Crystal  Space group  System  observed  Functional  E_vac − EF [eV]
LaMnNiGe₂(101) surface  I4̄m2, #119  La termination above Ni  -  r²SCAN  2.10
Nb₇P₄(001) surface  C2/m, #12  half a layer of Nb termination above NbP  -  r²SCAN  3.74
Sr₂Cr₃As₂O₂(114) surface  I4/mmm, #139  Cr termination above SrAs  -  r²SCAN  3.76
TaMnGe  P-62m  (10-10) surface, ending in half a plane of Mn over Ge  -  r²SCAN  4.23
Ba₃Fe₂PtO₉(100) surface  C2/m, #12  half a layer of Fe termination above Fe and Ba₂O₆  -  r²SCAN  4.18
Ti4GeC3  P63/mmc  (10-10) surface, ending in Ge (out of Ti2GeC2) over 2 Ti (out of Ti4C2), 2 C (out of Ti2GeC2), Ti2Ge (out of Ti2GeC2), Ti2C2 (out of Ti4C2), Ti2C2 (out of Ti2GeC2) and Ti2GeC2  -  r²SCAN  3.99
SrRuO₃(101) surface  I4/mcm, #140  half a layer of Ru termination above O  SrRuO3 (perovskite, Pnma): work function = 5.2 eV  r²SCAN  3.93
CaIn₂As₂(101̄1) surface  R3̄m, #166  In termination above As  -  r2SCAN+rVV10  4.15
Y₅Sn₃(101̄0) surface  P6₃/mcm, #193  YSn termination above Y  -  r²SCAN  3.31
La3Ni2B2N3  I4/mmm  (110) surface, ending in half a plane of Ni over La3B2N3  -  r²SCAN  2.51
DyMn₁₂(101) surface  I4̄m2, #119  half a layer of Mn termination above DyMn₂  -  r²SCAN  3.81
antiperovskite Ca₃SnO(210) surface  -  half a layer of CaSn termination above Ca₂O  -  r²SCAN  2.96
L12 Fe₃Pt(111) surface  -  Fe₃Pt termination above Fe₃Pt  -  r²SCAN  4.87
La₄Rh₃(110) surface  I4̄3d, #220  Rh termination above Rh and La  -  r²SCAN  2.56
HfFe₆Ga₆(010) surface  Immm, #71  Ga termination above 6 Fe  -  r²SCAN  4.72
InIrO4  P21/c  (100) surface, ending in half a plane of O over In  -  r²SCAN  5.13
HfTiCu₂Si₄(100) surface  P4mm, #99  TiCuSi₂ termination above HfCuSi₂  -  r²SCAN  4.61
LaPd₆Bi(100) surface  P4/mmm, #123  4 Pd termination above LaPd₂Bi  -  r²SCAN  4.71
MoSi(100) surface  P4/nmm, #129  half a layer of MoSi termination above MoSi  -  r²SCAN  4.32
YbZn₂As₂(112̄1) surface  P3̄m1, #164  Zn termination above As  -  r²SCAN  4.62
HfCuGa  P63/mmc  (10-10) surface, ending in CuGa over 2 Hf  -  r²SCAN  4.95
Ba₆PdAg(101̄0) surface  P3̄1c, #163  half a layer of Ba₄Pd₂ termination above Ba₄Ag  -  r²SCAN  2.35
GdV₂Al₂₀(100) surface  Fd3̄m, #227  4 Al termination above Al  -  r²SCAN  4.34
ScNi₂Si₂(101) surface  I4/mmm, #139  half a layer of Sc termination above Ni  -  r²SCAN  3.78
CaNi₂O₃(O₂)  Pmmn, #59  (001)-oriented surface, 2 O termination above Ca and O  -  r²SCAN  6.08
Ba₄Nb₃O₁₂(101̄0) surface  P6₃mc, #186  half a layer of O termination above Ba₃Nb₂O₃  -  r²SCAN  5.78
Ca₃Au₄(112̄0) surface  R3̄, #148  Ca termination above Au  -  r²SCAN  2.76
LaAgAs₂(010) surface  Pbcm, #57  La termination above La and 2 As  -  r²SCAN  3.02
TiAu4  I4/m  (101) surface, ending in half a plane of Au over Au and Au  -  r²SCAN  4.77
CaCuP(101̄1) surface  P6₃/mmc, #194  Ca termination above Cu  -  r²SCAN  2.64
Al₁₂Si(110) surface  Im3̄, #204  Si termination above Al  -  r²SCAN  4.21
UPdGe(101) surface  Pnma, #62  U₂PdGe termination above PdGe  -  r²SCAN  3.13